r2SCAN run on Rb2KHgF6 in P-1 (remark: has imaginary modes) finished: lowest phonon frequency ω_min (imaginary shown as negative) = -16 cm^-1